trigonal Li₂NbN₂F (P-3m1) by r2SCAN meta-GGA => rigidity modulus 83 GPa, elastic modulus (E) 203 GPa
cubic KCrSe₂ (Fd-3m) by r2SCAN+rVV10 => rigidity modulus 36 GPa, elastic modulus (E) 88 GPa
Zn4Ge5As6Te (F-43m) by r2SCAN meta-GGA => rigidity modulus 40 GPa, elastic modulus (E) 101 GPa
Be4VO5 (P3m1) by r2SCAN+U => rigidity modulus 137 GPa, elastic modulus (E) 335 GPa
rhombohedral Ti₁₅MnC₈ (R3m) by DFT (PBEsol) => rigidity modulus 71 GPa, elastic modulus (E) 183 GPa
hexagonal MnRu (P-6m2) by r2SCAN meta-GGA => rigidity modulus 87 GPa, elastic modulus (E) 225 GPa
monoclinic vanadium monoxide (C2/m) by r2SCAN meta-GGA => rigidity modulus 100 GPa, elastic modulus (E) 252 GPa
tetragonal manganese aluminum (P4₂/mmc) by r2SCAN meta-GGA => rigidity modulus 66 GPa, elastic modulus (E) 165 GPa
hexagonal ZrTiMn₃Si (P6₃mc) by r2SCAN meta-GGA => rigidity modulus 95 GPa, elastic modulus (E) 217 GPa
orthorhombic InGaGeTe (Pmma) by r2SCAN+rVV10 => rigidity modulus 23 GPa, elastic modulus (E) 59 GPa
rhombohedral SrLaCuMnO₆ (R3) by r2SCAN+U => rigidity modulus 68 GPa, elastic modulus (E) 181 GPa
orthorhombic MoAsO₄ (Pna2₁) by r2SCAN+U => rigidity modulus 61 GPa, elastic modulus (E) 141 GPa